Task: estimate the r2SCAN result for brittle cleavage on a (100) plane containing an interstitial boron layer in Cu in Fm-3m (3.92 B atoms/nm² (1 per 4 primitive surface cells), charge-neutral supercell, cleaved between atomic layers 1.79 Å apart).
Answer: normal traction T_n at rigid opening δ = 2.2 Å 3.67 GPa

Task: estimate the r2SCAN result for cleavage through a sheet of Al on Ti sites in the (100) plane of TiN in Fm-3m (2.79 Al per nm² or 1 per 4 primitive cells of the plane, neutral cell, cut between atomic planes 2.12 Å apart, with Ti and N outermost on both sides).
Answer: normal traction T_n at rigid opening δ = 2.2 Å 2.44 GPa

Q: What does PBEsol give for cleavage fracture on a (0001) plane decorated with Pt_Co substitutional defects in Co in P6₃/mmc (4.78 Pt atoms/nm² (1 per 4 primitive surface cells), charge-neutral supercell, cleaved between atomic layers 1.98 Å apart)?
A: The normal traction T_n at rigid opening δ = 2.2 Å is 5.20 GPa.